Relaxed structures from a DFT study of the ligand transfer F* + Si(CH3)3(NMe2) → NMe2* + SiF(CH3)3, which hands NMe2 to the added Al atom (originally bonded to 5 F) on α-AlF3(01-12) with one added AlF3 unit

They can include metastable forms and reference structures, such as a clean host or a free molecule. Learned potentials proposed many of the starting structures, and made any amorphous part.

A slab (Al49C5F147H15NSi), relaxed in r2SCAN+rVV10 with the first 56 atoms held:
218
Lattice="13.872 0 0 0.5614 13.8607 0 0 0 30" pbc="T T F"
F 6.68 0.451 6
F 13.616 0.451 6.001
F 3.353 3.916 6
F 10.285 3.914 6.001
F 6.958 7.379 6.001
F 13.898 7.383 6
F 3.633 10.847 6
F 10.57 10.849 6
F 1.965 0.369 7.363
F 8.901 0.369 7.363
F 3.991 1.794 7.396
F 10.927 1.794 7.397
F 5.574 3.834 7.363
F 12.509 3.834 7.362
F 0.663 5.26 7.395
F 7.6 5.259 7.396
F 2.246 7.3 7.363
F 9.181 7.299 7.362
F 4.272 8.725 7.396
F 11.207 8.725 7.395
F 5.854 10.765 7.363
F 12.791 10.765 7.363
F 0.944 12.19 7.396
F 7.88 12.19 7.396
Al 0.153 0.141 7.579
Al 7.089 0.141 7.579
Al 3.762 3.606 7.579
Al 10.697 3.606 7.58
Al 0.434 7.072 7.579
Al 7.37 7.071 7.579
Al 4.042 10.536 7.579
Al 10.978 10.537 7.579
Al 3.605 0.18 7.966
Al 10.541 0.18 7.967
Al 0.277 3.646 7.966
Al 7.214 3.645 7.967
Al 3.886 7.111 7.966
Al 10.822 7.111 7.965
Al 0.559 10.576 7.966
Al 7.494 10.576 7.966
F 6.93 1.913 8.076
F 13.866 1.913 8.076
F 2.002 3.298 8.083
F 8.938 3.297 8.086
F 3.603 5.378 8.076
F 10.539 5.378 8.075
F 5.611 6.763 8.085
F 12.546 6.763 8.082
F 7.211 8.843 8.075
F 14.147 8.843 8.077
F 2.283 10.227 8.084
F 9.219 10.228 8.083
F 3.883 12.308 8.076
F 10.819 12.308 8.077
F 5.891 13.693 8.084
F 12.827 13.693 8.084
F 11.038 3.352 9.426
F 0.812 6.846 9.406
F 7.741 6.802 9.423
F 4.414 10.252 9.419
F 11.352 10.272 9.427
F 8.032 13.747 9.447
F 4.091 3.349 9.457
F 1.083 13.783 9.458
F 3.299 0.624 9.602
F 10.253 0.604 9.623
F 13.881 4.017 9.61
F 6.951 4.051 9.627
F 3.559 7.528 9.612
F 10.497 7.54 9.611
F 7.18 10.992 9.616
F 14.122 10.952 9.625
F 4.563 12.385 10.832
F 5.482 0.594 10.88
F 12.409 0.616 10.932
F 4.262 5.466 10.88
F 11.198 5.492 10.893
F 5.719 7.517 10.868
F 12.653 7.591 10.884
F 7.868 8.936 10.887
F 2.406 10.971 10.898
F 9.34 10.992 10.892
F 11.511 12.412 10.883
F 7.65 2.005 10.953
F 9.073 4.089 10.979
F 0.949 8.936 10.968
F 0.685 2.025 11.091
F 2.12 4.058 11.074
Al 0.53 7.215 11.129
Al 7.466 7.197 11.139
Al 4.158 10.654 11.137
Al 11.096 10.68 11.143
Al 0.283 0.255 11.219
Al 7.227 0.267 11.194
Al 3.903 3.725 11.211
Al 10.81 3.741 11.156
Al 3.761 0.259 11.299
Al 0.369 3.778 11.346
Al 4.004 7.189 11.343
Al 10.94 7.227 11.342
Al 10.693 0.282 11.368
Al 7.357 3.735 11.388
F 13.937 5.544 11.432
Al 0.691 10.666 11.381
Al 7.625 10.665 11.352
F 12.507 3.373 11.511
F 3.507 2.009 11.637
F 10.407 2.044 11.634
F 5.631 3.36 11.565
F 7.077 5.503 11.616
F 2.244 6.859 11.595
F 9.186 6.889 11.609
F 3.763 8.956 11.611
F 10.679 8.987 11.617
F 5.871 10.338 11.613
F 12.806 10.336 11.632
F 7.379 12.42 11.625
F 14.304 12.401 11.582
F 2.583 13.769 11.58
F 9.509 13.784 11.622
F 3.829 4.193 12.942
F 10.687 4.206 12.941
F 14.091 7.492 12.927
F 7.134 7.646 12.882
F 3.863 11.115 12.885
F 10.797 11.162 12.882
F 13.881 0.495 12.971
F 6.935 0.68 12.954
F 4.773 13.753 12.979
F 11.091 0.004 13.086
F 7.697 3.527 13.13
F 0.379 3.932 13.109
F 4.388 6.925 13.059
F 11.324 6.96 13.059
F 1.074 10.424 13.119
F 7.985 10.353 13.077
F 2.184 0.661 14.23
F 4.321 2.054 14.303
F 9.088 0.621 14.403
F 11.238 2.171 14.405
F 2.33 7.494 14.355
F 9.277 7.6 14.352
F 4.502 9.04 14.396
F 11.482 9.093 14.386
F 8.134 12.477 14.37
F 2.213 3.422 14.49
F 7.85 5.611 14.526
Al 7.536 7.337 14.533
Al 4.239 10.777 14.541
Al 11.204 10.832 14.528
F 5.981 11 14.518
F 12.948 11.045 14.476
Al 10.915 3.887 14.629
Al 0.604 7.322 14.604
F 1.283 12.511 14.597
Al 3.906 0.344 14.702
Al 0.436 0.399 14.723
Al 7.348 0.363 14.657
F 13.915 2.136 14.676
Al 3.971 3.792 14.697
F 5.716 4.085 14.659
Al 10.843 0.41 14.91
Al 0.524 3.807 14.897
Al 4.098 7.281 14.883
Al 11.02 7.371 14.874
Al 7.78 10.763 14.905
Al 7.48 3.845 15.002
F 0.867 5.59 15.023
Al 0.834 10.787 14.985
F 5.627 0.048 15.104
F 7.176 2.058 15.132
F 9.295 3.527 15.129
F 12.618 4.136 15.14
F 3.731 5.509 15.101
F 10.69 5.578 15.091
F 5.902 7.007 15.103
F 12.813 7.043 15.107
F 9.579 10.461 15.079
F 4.083 12.472 15.069
F 12.611 0.076 15.159
F 0.515 8.968 15.156
F 7.428 8.972 15.162
F 2.636 10.45 15.159
F 11.059 12.463 15.163
F 1.058 0.825 16.405
F 3.479 0.842 16.363
F 3.58 3.269 16.414
F 10.531 0.872 16.488
F 3.764 7.726 16.455
F 10.709 7.792 16.456
F 7.585 11.165 16.513
H 8.161 13.817 16.483
F 1.031 3.373 16.581
F 7.341 4.211 16.623
F 0.522 11.09 16.59
Al 2.289 2.075 16.965
H 5.711 1.865 17.181
H 5.453 11.51 17.216
C 7.714 0.086 17.647
H 8.384 0.944 17.729
H 4.123 12.563 17.788
H 8.791 13.024 17.902
C 4.948 11.918 18.095
C 5.956 1.601 18.216
N 6.495 0.252 18.312
F 2.364 2.005 18.595
H 6.684 2.34 18.566
H 4.522 11.083 18.658
H 5.049 1.698 18.81
H 7.954 11.07 18.938
Si 6.206 12.824 19.155
C 7.477 11.604 19.76
H 3.895 0.368 20.256
H 6.986 10.858 20.391
H 8.249 12.088 20.362
C 5.296 13.61 20.581
H 5.396 0.366 21.193
H 4.886 12.825 21.221

A slab (Al49C5F147H15NSi), relaxed in r2SCAN+rVV10 with the first 56 atoms held:
218
Lattice="13.872 0 0 0.5614 13.8607 0 0 0 30" pbc="T T F"
F 6.68 0.451 6
F 13.616 0.451 6.001
F 3.353 3.916 6
F 10.285 3.914 6.001
F 6.958 7.379 6.001
F 13.898 7.383 6
F 3.633 10.847 6
F 10.57 10.849 6
F 1.965 0.369 7.363
F 8.901 0.369 7.363
F 3.991 1.794 7.396
F 10.927 1.794 7.397
F 5.574 3.834 7.363
F 12.509 3.834 7.362
F 0.663 5.26 7.395
F 7.6 5.259 7.396
F 2.246 7.3 7.363
F 9.181 7.299 7.362
F 4.272 8.725 7.396
F 11.207 8.725 7.395
F 5.854 10.765 7.363
F 12.791 10.765 7.363
F 0.944 12.19 7.396
F 7.88 12.19 7.396
Al 0.153 0.141 7.579
Al 7.089 0.141 7.579
Al 3.762 3.606 7.579
Al 10.697 3.606 7.58
Al 0.434 7.072 7.579
Al 7.37 7.071 7.579
Al 4.042 10.536 7.579
Al 10.978 10.537 7.579
Al 3.605 0.18 7.966
Al 10.541 0.18 7.967
Al 0.277 3.646 7.966
Al 7.214 3.645 7.967
Al 3.886 7.111 7.966
Al 10.822 7.111 7.965
Al 0.559 10.576 7.966
Al 7.494 10.576 7.966
F 6.93 1.913 8.076
F 13.866 1.913 8.076
F 2.002 3.298 8.083
F 8.938 3.297 8.086
F 3.603 5.378 8.076
F 10.539 5.378 8.075
F 5.611 6.763 8.085
F 12.546 6.763 8.082
F 7.211 8.843 8.075
F 14.147 8.843 8.077
F 2.283 10.227 8.084
F 9.219 10.228 8.083
F 3.883 12.308 8.076
F 10.819 12.308 8.077
F 5.891 13.693 8.084
F 12.827 13.693 8.084
F 11.037 3.354 9.427
F 0.801 6.85 9.428
F 7.743 6.807 9.427
F 4.419 10.251 9.418
F 11.349 10.278 9.431
F 8.042 13.735 9.425
F 4.106 3.343 9.451
F 1.08 13.771 9.452
F 3.292 0.62 9.603
F 10.25 0.6 9.625
F 13.862 4.038 9.599
F 6.947 4.063 9.625
F 3.57 7.527 9.615
F 10.51 7.538 9.615
F 14.115 10.946 9.624
F 7.179 10.996 9.618
F 5.475 0.591 10.849
F 4.563 12.385 10.832
F 12.405 0.614 10.942
F 7.648 2.01 10.911
F 4.278 5.464 10.884
F 11.2 5.494 10.905
F 5.727 7.521 10.878
F 12.66 7.582 10.926
F 7.869 8.945 10.899
F 2.404 10.968 10.88
F 9.336 11.003 10.89
F 11.498 12.416 10.9
F 0.684 2.011 11.03
F 2.131 4.048 11.018
F 9.072 4.09 10.974
F 0.946 8.931 10.993
Al 7.223 0.276 11.144
Al 7.472 7.201 11.145
Al 4.153 10.654 11.132
Al 11.091 10.681 11.149
Al 0.284 0.253 11.211
Al 3.905 3.723 11.203
Al 10.812 3.743 11.159
Al 0.539 7.204 11.174
Al 3.759 0.255 11.302
Al 0.379 3.762 11.314
Al 4.012 7.187 11.349
Al 10.688 0.287 11.373
Al 7.358 3.738 11.383
Al 10.943 7.229 11.351
Al 0.687 10.666 11.374
Al 7.623 10.676 11.356
F 12.51 3.374 11.513
F 13.955 5.523 11.467
F 3.513 2.003 11.64
F 10.402 2.046 11.631
F 5.634 3.357 11.568
F 7.083 5.503 11.627
F 2.263 6.85 11.6
F 9.188 6.892 11.611
F 3.77 8.957 11.615
F 10.673 8.991 11.615
F 5.869 10.35 11.618
F 12.799 10.343 11.635
F 7.378 12.44 11.621
F 14.3 12.405 11.57
F 2.585 13.766 11.585
F 9.493 13.803 11.624
F 6.893 0.736 12.892
F 3.81 4.182 12.937
F 10.665 4.193 12.938
F 7.156 7.657 12.89
F 3.841 11.127 12.876
F 10.777 11.151 12.892
F 0.026 0.506 12.968
F 14.139 7.464 12.971
F 4.789 13.744 12.991
F 11.063 0.015 13.097
F 7.696 3.487 13.128
F 0.472 3.801 13.054
F 4.404 6.93 13.066
F 11.295 6.984 13.075
F 7.997 10.404 13.086
F 1.079 10.466 13.104
F 2.199 0.638 14.242
F 4.351 2.036 14.303
F 9.057 0.638 14.43
F 11.231 2.167 14.422
F 2.362 7.529 14.381
F 9.28 7.617 14.441
F 4.518 9.046 14.419
F 5.975 11.021 14.436
F 8.135 12.537 14.428
Al 7.319 0.414 14.538
F 2.243 3.34 14.504
F 7.853 5.61 14.488
Al 7.539 7.342 14.544
F 11.458 9.106 14.451
Al 4.235 10.777 14.522
Al 11.181 10.846 14.544
F 12.924 11.082 14.46
Al 10.915 3.887 14.63
F 5.727 4.067 14.633
F 1.284 12.515 14.606
Al 3.918 0.338 14.722
Al 0.438 0.397 14.729
F 13.89 2.118 14.7
Al 3.982 3.778 14.692
Al 0.634 7.31 14.692
Al 0.543 3.783 14.847
Al 10.843 0.416 14.93
F 0.91 5.53 14.875
Al 4.106 7.278 14.892
Al 11.038 7.36 14.898
Al 7.747 10.787 14.922
Al 7.487 3.853 15
F 12.643 4.167 14.977
Al 0.814 10.794 14.958
F 5.669 0.066 15.129
F 9.287 3.52 15.121
F 3.738 5.498 15.092
F 10.664 5.573 15.076
F 5.912 6.997 15.109
F 12.81 6.997 15.076
F 0.456 9.015 15.057
F 2.632 10.457 15.144
F 9.546 10.497 15.112
F 4.122 12.461 15.12
F 12.608 0.064 15.158
F 7.182 2.033 15.193
F 7.405 8.991 15.151
F 11.035 12.479 15.168
F 1.076 0.826 16.405
F 3.502 0.851 16.381
F 3.613 3.27 16.418
F 10.52 0.876 16.5
F 1.034 3.381 16.549
F 3.809 7.702 16.48
F 10.806 7.727 16.514
F 7.451 11.214 16.504
F 7.329 4.25 16.607
H 1.122 7.18 16.56
F 0.513 11.06 16.576
Al 2.295 2.096 16.956
H 11.639 5.214 17.23
H 2.54 5.485 17.526
H 13.501 7.713 17.452
H 12.466 3.657 17.57
C 0.639 7.33 17.586
C 11.994 4.538 18.01
H 1.284 8.121 17.99
N 0.684 6.112 18.304
C 2.046 5.637 18.494
F 2.308 2.079 18.589
H 11.118 4.201 18.572
H 2.057 4.692 19.032
H 2.653 6.366 19.045
Si 13.162 5.469 19.15
H 11.739 7.506 19.09
C 12.189 6.887 19.87
H 0.425 3.436 20.042
C 13.781 4.302 20.461
H 11.37 6.505 20.484
H 12.809 7.527 20.502
H 12.928 3.928 21.033
H 0.587 4.793 21.162

A slab (Al49C5F147H15NSi), relaxed in r2SCAN+rVV10 with the first 56 atoms held:
218
Lattice="13.872 0 0 0.5614 13.8607 0 0 0 30" pbc="T T F"
F 6.68 0.451 6
F 13.616 0.451 6.001
F 3.353 3.916 6
F 10.285 3.914 6.001
F 6.958 7.379 6.001
F 13.898 7.383 6
F 3.633 10.847 6
F 10.57 10.849 6
F 1.965 0.369 7.363
F 8.901 0.369 7.363
F 3.991 1.794 7.396
F 10.927 1.794 7.397
F 5.574 3.834 7.363
F 12.509 3.834 7.362
F 0.663 5.26 7.395
F 7.6 5.259 7.396
F 2.246 7.3 7.363
F 9.181 7.299 7.362
F 4.272 8.725 7.396
F 11.207 8.725 7.395
F 5.854 10.765 7.363
F 12.791 10.765 7.363
F 0.944 12.19 7.396
F 7.88 12.19 7.396
Al 0.153 0.141 7.579
Al 7.089 0.141 7.579
Al 3.762 3.606 7.579
Al 10.697 3.606 7.58
Al 0.434 7.072 7.579
Al 7.37 7.071 7.579
Al 4.042 10.536 7.579
Al 10.978 10.537 7.579
Al 3.605 0.18 7.966
Al 10.541 0.18 7.967
Al 0.277 3.646 7.966
Al 7.214 3.645 7.967
Al 3.886 7.111 7.966
Al 10.822 7.111 7.965
Al 0.559 10.576 7.966
Al 7.494 10.576 7.966
F 6.93 1.913 8.076
F 13.866 1.913 8.076
F 2.002 3.298 8.083
F 8.938 3.297 8.086
F 3.603 5.378 8.076
F 10.539 5.378 8.075
F 5.611 6.763 8.085
F 12.546 6.763 8.082
F 7.211 8.843 8.075
F 14.147 8.843 8.077
F 2.283 10.227 8.084
F 9.219 10.228 8.083
F 3.883 12.308 8.076
F 10.819 12.308 8.077
F 5.891 13.693 8.084
F 12.827 13.693 8.084
F 11.031 3.353 9.425
F 7.742 6.804 9.426
F 0.801 6.853 9.427
F 4.419 10.249 9.417
F 11.35 10.276 9.429
F 8.044 13.734 9.424
F 4.093 3.344 9.455
F 1.082 13.78 9.456
F 3.292 0.621 9.602
F 10.251 0.606 9.624
F 13.888 4.023 9.609
F 6.955 4.063 9.626
F 3.565 7.526 9.614
F 10.506 7.542 9.612
F 14.116 10.943 9.625
F 7.179 10.995 9.617
F 5.478 0.588 10.846
F 4.564 12.383 10.828
F 12.408 0.618 10.941
F 7.654 2.008 10.911
F 4.271 5.46 10.88
F 11.198 5.493 10.892
F 5.722 7.515 10.87
F 12.659 7.587 10.921
F 7.866 8.942 10.897
F 2.404 10.966 10.882
F 9.336 11 10.886
F 11.501 12.418 10.888
F 9.075 4.092 10.991
F 0.944 8.931 11
Al 7.225 0.273 11.142
F 0.69 2.014 11.071
F 2.127 4.047 11.077
Al 7.468 7.198 11.142
Al 4.154 10.651 11.131
Al 11.091 10.683 11.147
Al 0.285 0.253 11.218
Al 3.907 3.72 11.209
Al 10.813 3.744 11.157
Al 0.535 7.205 11.173
Al 3.761 0.252 11.3
Al 0.372 3.766 11.343
Al 4.008 7.184 11.346
Al 10.941 7.229 11.344
Al 10.691 0.288 11.368
Al 7.359 3.734 11.386
Al 0.687 10.666 11.377
Al 7.624 10.673 11.356
F 12.506 3.362 11.493
F 13.945 5.527 11.456
F 3.517 2 11.642
F 10.4 2.048 11.635
F 5.637 3.347 11.556
F 7.08 5.499 11.628
F 2.258 6.85 11.6
F 9.186 6.89 11.605
F 3.77 8.955 11.613
F 10.673 8.99 11.615
F 5.87 10.348 11.617
F 12.799 10.345 11.636
F 7.381 12.437 11.621
F 14.3 12.404 11.568
F 2.588 13.763 11.586
F 9.496 13.8 11.621
F 6.895 0.733 12.889
F 3.848 4.184 12.941
F 10.703 4.21 12.943
F 7.137 7.651 12.882
F 3.846 11.124 12.875
F 10.777 11.168 12.883
F 0.024 0.493 12.976
F 14.133 7.451 12.978
F 4.793 13.736 12.985
F 11.074 0.01 13.089
F 7.69 3.484 13.133
F 0.375 3.852 13.099
F 4.395 6.923 13.063
F 11.308 6.959 13.06
F 8.001 10.397 13.084
F 1.077 10.464 13.107
F 2.203 0.635 14.243
F 4.34 2.03 14.295
F 9.063 0.633 14.407
F 11.239 2.169 14.394
F 2.351 7.509 14.391
F 9.275 7.597 14.361
F 4.514 9.036 14.405
F 11.462 9.11 14.373
F 5.982 11.003 14.443
F 8.142 12.53 14.429
Al 7.328 0.406 14.533
F 2.23 3.388 14.473
F 7.85 5.602 14.5
Al 7.539 7.334 14.532
Al 4.24 10.768 14.519
Al 11.186 10.846 14.532
F 12.929 11.08 14.473
Al 10.926 3.889 14.634
F 1.29 12.509 14.609
Al 3.924 0.329 14.715
Al 0.443 0.389 14.734
F 13.91 2.113 14.703
Al 3.979 3.772 14.692
F 5.729 4.05 14.661
Al 0.621 7.308 14.701
Al 10.848 0.417 14.914
Al 0.535 3.784 14.894
F 0.878 5.539 14.936
Al 4.105 7.272 14.889
Al 11.024 7.375 14.863
Al 7.757 10.776 14.924
Al 7.491 3.842 15.01
Al 0.821 10.791 14.966
F 5.675 0.062 15.118
F 9.298 3.522 15.116
F 12.624 4.122 15.146
F 3.745 5.493 15.1
F 10.686 5.577 15.104
F 5.911 6.995 15.102
F 12.794 7.021 15.091
F 0.461 9.012 15.065
F 2.638 10.45 15.143
F 9.558 10.49 15.107
F 4.13 12.451 15.111
F 12.61 0.065 15.161
F 7.197 2.021 15.199
F 7.425 8.977 15.154
F 11.037 12.481 15.158
F 1.085 0.797 16.413
F 3.517 0.822 16.378
F 3.61 3.242 16.403
F 10.723 7.832 16.44
F 10.515 0.894 16.478
F 3.814 7.707 16.475
F 7.464 11.203 16.505
F 1.069 3.338 16.562
F 7.353 4.232 16.621
H 1.201 7.248 16.614
F 0.526 11.059 16.583
Al 2.314 2.054 16.968
H 13.49 7.611 17.438
H 2.64 5.52 17.512
C 0.639 7.27 17.599
H 11.424 6.024 17.886
H 1.206 8.052 18.126
N 0.696 5.977 18.192
H 12.816 3.243 18.254
C 2.073 5.566 18.448
F 2.38 2.02 18.599
H 2.097 4.579 18.911
C 11.723 6.197 18.921
H 2.601 6.27 19.105
H 11.697 7.276 19.083
C 13.214 3.561 19.22
Si 13.358 5.417 19.339
H 0.291 3.046 19.379
H 10.953 5.756 19.559
H 12.522 3.205 19.988
C 13.873 5.878 21.076
H 13.991 6.959 21.184
H 0.949 5.411 21.354
H 13.125 5.553 21.803

A slab (Al49C2F146H6N), relaxed in r2SCAN+rVV10 with the first 56 atoms held:
204
Lattice="13.872 0 0 0.5614 13.8607 0 0 0 30" pbc="T T F"
F 6.68 0.451 6
F 13.616 0.451 6.001
F 3.353 3.916 6
F 10.285 3.914 6.001
F 6.958 7.379 6.001
F 13.898 7.383 6
F 3.633 10.847 6
F 10.57 10.849 6
F 1.965 0.369 7.363
F 8.901 0.369 7.363
F 3.991 1.794 7.396
F 10.927 1.794 7.397
F 5.574 3.834 7.363
F 12.509 3.834 7.362
F 0.663 5.26 7.395
F 7.6 5.259 7.396
F 2.246 7.3 7.363
F 9.181 7.299 7.362
F 4.272 8.725 7.396
F 11.207 8.725 7.395
F 5.854 10.765 7.363
F 12.791 10.765 7.363
F 0.944 12.19 7.396
F 7.88 12.19 7.396
Al 0.153 0.141 7.579
Al 7.089 0.141 7.579
Al 3.762 3.606 7.579
Al 10.697 3.606 7.58
Al 0.434 7.072 7.579
Al 7.37 7.071 7.579
Al 4.042 10.536 7.579
Al 10.978 10.537 7.579
Al 3.605 0.18 7.966
Al 10.541 0.18 7.967
Al 0.277 3.646 7.966
Al 7.214 3.645 7.967
Al 3.886 7.111 7.966
Al 10.822 7.111 7.965
Al 0.559 10.576 7.966
Al 7.494 10.576 7.966
F 6.93 1.913 8.076
F 13.866 1.913 8.076
F 2.002 3.298 8.083
F 8.938 3.297 8.086
F 3.603 5.378 8.076
F 10.539 5.378 8.075
F 5.611 6.763 8.085
F 12.546 6.763 8.082
F 7.211 8.843 8.075
F 14.147 8.843 8.077
F 2.283 10.227 8.084
F 9.219 10.228 8.083
F 3.883 12.308 8.076
F 10.819 12.308 8.077
F 5.891 13.693 8.084
F 12.827 13.693 8.084
F 11.081 3.347 9.426
F 0.807 6.799 9.423
F 7.75 6.809 9.423
F 4.416 10.255 9.418
F 11.35 10.272 9.425
F 8.036 13.737 9.417
F 4.132 3.356 9.456
F 1.061 13.756 9.473
F 3.284 0.618 9.601
F 10.259 0.614 9.62
F 6.911 4.073 9.617
F 13.814 4.09 9.59
F 3.569 7.513 9.62
F 10.511 7.535 9.615
F 7.177 10.999 9.614
F 14.118 10.983 9.62
F 5.465 0.602 10.845
F 4.562 12.396 10.831
F 0.671 2.011 10.907
F 7.618 2.023 10.876
F 2.137 4.06 10.889
F 9.08 4.087 10.89
F 4.271 5.469 10.947
F 11.218 5.49 10.888
F 5.732 7.525 10.869
F 12.672 7.529 10.893
F 0.933 8.927 10.902
F 7.879 8.951 10.887
F 2.403 10.977 10.879
F 9.338 10.998 10.879
F 11.493 12.417 10.884
F 12.405 0.612 10.975
Al 7.212 0.284 11.134
Al 10.821 3.748 11.143
Al 0.551 7.198 11.139
Al 7.483 7.212 11.139
Al 4.154 10.668 11.133
Al 11.092 10.682 11.142
Al 3.891 3.727 11.214
Al 0.281 0.267 11.258
Al 3.751 0.263 11.306
Al 0.414 3.74 11.26
Al 10.681 0.287 11.363
Al 7.361 3.75 11.352
Al 4.022 7.207 11.356
Al 10.952 7.221 11.354
Al 0.689 10.666 11.362
Al 7.624 10.683 11.352
F 3.498 2.016 11.619
F 10.422 2.06 11.621
F 5.617 3.407 11.625
F 12.547 3.424 11.601
F 7.1 5.514 11.611
F 14.034 5.492 11.589
F 2.264 6.879 11.614
F 9.202 6.892 11.615
F 3.769 8.97 11.609
F 10.699 8.98 11.614
F 12.802 10.343 11.609
F 5.871 10.352 11.611
F 7.375 12.446 11.607
F 14.312 12.414 11.642
F 2.58 13.782 11.6
F 9.486 13.82 11.596
F 6.912 0.741 12.872
F 10.598 4.233 12.898
F 14.103 7.557 12.909
F 7.166 7.684 12.874
F 3.849 11.145 12.872
F 10.769 11.143 12.879
F 0.078 0.709 13.008
F 0.799 3.527 12.987
F 3.579 4.132 12.978
F 4.765 13.778 12.993
F 11.014 0.008 13.078
F 7.81 3.493 13.052
F 4.417 6.964 13.071
F 11.338 6.96 13.08
F 1.079 10.318 13.063
F 8 10.423 13.077
F 2.203 0.694 14.295
F 4.279 2.091 14.277
F 5.777 4.144 14.301
F 1.235 12.458 14.293
F 11.23 2.184 14.37
F 7.897 5.641 14.397
F 2.357 7.49 14.389
F 9.317 7.606 14.412
F 4.512 9.078 14.413
F 11.46 9.093 14.445
F 5.979 11.04 14.437
F 12.924 11.03 14.37
F 8.14 12.559 14.429
Al 7.313 0.442 14.536
F 9.053 0.655 14.455
Al 7.573 7.366 14.524
Al 4.236 10.821 14.528
Al 11.188 10.842 14.533
Al 10.902 3.886 14.561
Al 0.628 7.357 14.573
Al 3.888 0.381 14.74
Al 0.597 3.776 14.675
Al 4.074 3.834 14.708
F 12.706 4.138 14.735
Al 0.475 0.314 14.825
F 0.86 5.551 14.789
Al 10.843 0.412 14.912
Al 7.481 3.893 14.885
Al 4.148 7.321 14.9
Al 11.059 7.361 14.915
Al 0.821 10.816 14.895
Al 7.755 10.814 14.92
F 12.584 0.087 15.029
F 5.662 0.099 15.061
F 7.16 2.102 15.071
F 0.218 2.169 15.145
F 2.276 3.563 15.125
F 9.286 3.565 15.115
F 3.835 5.549 15.093
F 10.772 5.545 15.12
F 5.953 7.036 15.11
F 12.863 7.042 15.121
F 0.53 8.987 15.141
F 7.444 9.011 15.131
F 2.629 10.495 15.122
F 9.554 10.507 15.097
F 4.122 12.495 15.124
F 11.056 12.472 15.162
F 0.958 0.095 16.406
F 3.7 0.897 16.434
F 4.431 3.389 16.405
F 10.566 0.914 16.475
F 7.189 4.339 16.46
F 3.809 7.744 16.474
F 10.776 7.722 16.512
F 0.455 11.15 16.475
F 7.456 11.221 16.503
F 6.095 1.547 17.529
Al 4.514 2.017 17.559
H 1.741 1.574 18.163
N 3.559 2.234 19.009
C 2.13 1.994 19.093
H 1.576 2.917 19.32
H 1.9 1.275 19.89
H 5.198 2.863 20.173
C 4.121 2.7 20.263
H 3.665 3.647 20.583
H 3.962 1.969 21.066
